DFT results

crystal; space group; system; functional; remark; result; observed
trigonal Ag2AlGaO4; No. 164; 1 + 1 superlattice; HSE06; -; "crystal density 6.760 g cm⁻³; average nearest-neighbor distance 1.996 Å; a 2.945 Å; c lattice constant 12.31 Å; average bond length from Al to its 6 closest atoms 1.942 Å; average bond length from Ga to its 6 closest atoms 1.982 Å"; -
Al6BiSbTe4; P4/nmm; 2 + 2 superlattice; r²SCAN; -; "crystal density 5.599 g cm⁻³; average nearest-neighbor distance 2.884 Å; a 4.111 Å; c lattice constant 35.20 Å; average bond length from Bi to its 6 closest atoms 2.913 Å; average bond length from Sb to its 6 closest atoms 2.877 Å"; -
orthorhombic ZnHgAs2P2; No. 17; 2 + 2 superlattice; r²SCAN; -; "crystal density 5.983 g cm⁻³; average nearest-neighbor distance 2.388 Å; a 4.472 Å; lattice parameter b 7.457 Å; c lattice constant 7.953 Å; average bond length from Zn to its 4 closest atoms 2.534 Å"; -
tetragonal U2AsPS2; No. 129; 2 + 2 superlattice; PBEsol; -; "crystal density 9.691 g cm⁻³; average nearest-neighbor distance 2.697 Å; a 3.759 Å; c lattice constant 31.34 Å; average bond length from As to its 8 closest atoms 2.829 Å; average bond length from P to its 8 closest atoms 2.767 Å"; -
trigonal Zr2Sn2S4Se3Te; No. 156; 4 + 4 superlattice; r2SCAN+D3(BJ); -; "crystal density 5.050 g cm⁻³; average nearest-neighbor distance 2.645 Å; a 3.756 Å; c lattice constant 49.11 Å; average bond length from Sn to its 6 closest atoms 2.671 Å; average bond length from Zr to its 6 closest atoms 2.656 Å"; -
Sc2AsBi; R-3m; -; r²SCAN; -; "crystal density 6.554 g cm⁻³; average nearest-neighbor distance 2.822 Å; a 4.026 Å; c lattice constant 20.24 Å; average bond length from Bi to its 6 closest atoms 2.984 Å"; -
WBC; P2/c; 2 + 2 superlattice; r²SCAN; -; "crystal density 12.74 g cm⁻³; average nearest-neighbor distance 1.849 Å; a 4.250 Å; lattice parameter b 5.642 Å; c lattice constant 4.844 Å; angle between the a and c axes of the conventional cell 112.0 °"; -
tetragonal YCoBi2; No. 129; -; PBEsol; -; "crystal density 10.19 g cm⁻³; average nearest-neighbor distance 2.865 Å; a 4.456 Å; c lattice constant 9.291 Å; average bond length from Y to its 13 closest atoms 3.242 Å"; -
monoclinic Sc3CuPt; No. 10; 1 + 1 superlattice; r²SCAN; -; "crystal density 6.522 g cm⁻³; average nearest-neighbor distance 2.759 Å; a 5.602 Å; lattice parameter b 4.529 Å; c lattice constant 7.897 Å; angle between the a and c axes of the conventional cell 90.04 °"; -
tetragonal SrZn2Bi2; No. 139; -; r²SCAN; -; "crystal density 7.718 g cm⁻³; average nearest-neighbor distance 2.867 Å; a 5.035 Å; c lattice constant 10.80 Å; average bond length from Sr to its 16 closest atoms 3.723 Å"; -
monoclinic SrCaVO3; No. 10; 1 + 1 superlattice; HSE06; not the ground state; "crystal density 4.705 g cm⁻³; average nearest-neighbor distance 2.327 Å; a 5.872 Å; lattice parameter b 3.386 Å; c lattice constant 8.047 Å; angle between the a and c axes of the conventional cell 90.05 °"; -
orthorhombic BeMgCdSSe2; No. 31; 2 + 2 superlattice; HSE06; -; "crystal density 4.125 g cm⁻³; average nearest-neighbor distance 2.386 Å; a 3.955 Å; lattice parameter b 7.794 Å; c lattice constant 17.54 Å; average bond length from Mg to its 4 closest atoms 2.516 Å"; -
tetragonal Nb6CoRh; No. 115; 2 + 2 superlattice; r²SCAN; -; "crystal density 8.983 g cm⁻³; average nearest-neighbor distance 2.618 Å; a 5.105 Å; c lattice constant 10.21 Å; average bond length from Rh to its 12 closest atoms 2.866 Å; average bond length from Co to its 12 closest atoms 2.841 Å"; -
Pd3Pt3Cu4; P2/c; 2 + 2 superlattice; r²SCAN; -; "crystal density 13.93 g cm⁻³; average nearest-neighbor distance 2.581 Å; a 10.97 Å; lattice parameter b 5.427 Å; c lattice constant 4.688 Å; angle between the a and c axes of the conventional cell 98.26 °"; -
rhombohedral TiSeS; No. 160; 2 + 2 superlattice; r2SCAN+rVV10; -; "crystal density 4.208 g cm⁻³; average nearest-neighbor distance 2.486 Å; a 3.472 Å; c lattice constant 36.03 Å; average bond length from Se to its 3 closest atoms 2.537 Å; average bond length from S to its 3 closest atoms 2.436 Å"; -
Co3Ru3Al5Ge; Cmm2; 1 + 1 superlattice; PBEsol; -; "crystal density 7.692 g cm⁻³; average nearest-neighbor distance 2.492 Å; a 4.134 Å; lattice parameter b 12.40 Å; c lattice constant 5.789 Å; average bond length from Co to its 8 closest atoms 2.501 Å"; -
rhombohedral CaPbTl2Se2Br2; No. 160; 1 + 1 superlattice; r2SCAN+rVV10; -; "crystal density 6.371 g cm⁻³; average nearest-neighbor distance 3.024 Å; a 4.287 Å; c lattice constant 47.84 Å; average bond length from Ca to its 6 closest atoms 2.958 Å; average bond length from Pb to its 6 closest atoms 3.062 Å"; -
monoclinic AgAuIn2; No. 14; 2 + 2 superlattice; r²SCAN; -; "crystal density 10.50 g cm⁻³; average nearest-neighbor distance 2.828 Å; a 8.646 Å; lattice parameter b 5.937 Å; c lattice constant 6.588 Å; angle between the a and c axes of the conventional cell 90.01 °"; -
orthorhombic TaTiIr10; No. 47; 1 + 1 superlattice; r²SCAN; -; "crystal density 20.46 g cm⁻³; average nearest-neighbor distance 2.710 Å; a 3.869 Å; lattice parameter b 3.876 Å; c lattice constant 11.64 Å; average bond length from Ti to its 12 closest atoms 2.728 Å"; -
orthorhombic TaTiW2; No. 47; 3 + 3 superlattice; r²SCAN; -; "crystal density 15.09 g cm⁻³; average nearest-neighbor distance 2.750 Å; a 3.213 Å; lattice parameter b 4.523 Å; c lattice constant 13.55 Å; average bond length from Ti to its 8 closest atoms 2.760 Å"; -
trigonal LiYbAg2Sb2; No. 164; -; r²SCAN; -; "crystal density 7.969 g cm⁻³; average nearest-neighbor distance 2.867 Å; a 4.594 Å; c lattice constant 7.289 Å; average bond length from Sb to its 10 closest atoms 3.066 Å"; -
monoclinic CsRbHfF4Br2; No. 10; 2 + 2 superlattice; r²SCAN; -; "crystal density 4.378 g cm⁻³; average nearest-neighbor distance 2.341 Å; a 5.406 Å; lattice parameter b 6.376 Å; c lattice constant 13.95 Å; angle between the a and c axes of the conventional cell 93.05 °"; -
orthorhombic TiCl2I2; No. 65; -; HSE06+D3; -; "crystal density 3.936 g cm⁻³; average nearest-neighbor distance 2.457 Å; a 8.336 Å; lattice parameter b 9.674 Å; c lattice constant 3.898 Å; mean shortest distance from Cl to any other atom 2.237 Å"; -
tetragonal UCo2Pt2Sn; No. 115; 2 + 2 superlattice; PBEsol; doubtful; "crystal density 15.02 g cm⁻³; average nearest-neighbor distance 2.581 Å; a 5.216 Å; c lattice constant 7.028 Å; average bond length from Co to its 6 closest atoms 2.505 Å; average bond length from Pt to its 6 closest atoms 2.630 Å"; -
monoclinic Ca2LaScCu2Se6; No. 6; 1 + 1 superlattice; HSE06; -; "crystal density 4.949 g cm⁻³; average nearest-neighbor distance 2.678 Å; a 8.333 Å; lattice parameter b 4.005 Å; c lattice constant 8.896 Å; angle between the a and c axes of the conventional cell 102.2 °"; -
fluorite-type PtAl2; Fm-3m; -; r²SCAN; -; "crystal density 8.036 g cm⁻³; average nearest-neighbor distance 2.557 Å; a 5.905 Å; average bond length from Al to its 4 closest atoms 2.557 Å"; density 7.963 g/cm³ (X-ray), a = 5.922 Å (cubic)
rhombohedral Pt2Cu3Ag3; No. 166; 2 + 2 superlattice; r²SCAN; -; "crystal density 12.76 g cm⁻³; average nearest-neighbor distance 2.634 Å; a 5.546 Å; c lattice constant 26.52 Å; average bond length from Cu to its 12 closest atoms 2.702 Å; average bond length from Ag to its 12 closest atoms 2.803 Å"; -
RbCs2Cu3P2; R-3m; -; HSE06; -; "crystal density 4.329 g cm⁻³; average nearest-neighbor distance 2.775 Å; a 6.282 Å; c lattice constant 20.33 Å; average bond length from Cs to its 14 closest atoms 3.723 Å"; -
monoclinic KSbSTe; No. 11; -; PBEsol; -; "crystal density 4.449 g cm⁻³; average nearest-neighbor distance 2.877 Å; a 7.363 Å; lattice parameter b 4.235 Å; c lattice constant 8.076 Å; angle between the a and c axes of the conventional cell 108.2 °"; -
HfTiV4Mo2N4; Pmn21; 2 + 2 superlattice; r²SCAN; -; "crystal density 8.114 g cm⁻³; average nearest-neighbor distance 2.040 Å; a 4.182 Å; lattice parameter b 8.465 Å; c lattice constant 7.841 Å; average bond length from Ti to its 3 closest atoms 2.069 Å"; -
orthorhombic MoWPt2Pd2; No. 25; 1 + 1 superlattice; r²SCAN; -; "crystal density 16.26 g cm⁻³; average nearest-neighbor distance 2.728 Å; a 2.766 Å; lattice parameter b 3.946 Å; c lattice constant 8.260 Å; average bond length from Mo to its 12 closest atoms 2.768 Å"; -
orthorhombic Ca2Pd2In; No. 71; -; r²SCAN; -; "crystal density 5.870 g cm⁻³; average nearest-neighbor distance 2.859 Å; a 4.470 Å; lattice parameter b 5.862 Å; c lattice constant 8.806 Å; average bond length from Pd to its 3 closest atoms 2.733 Å"; -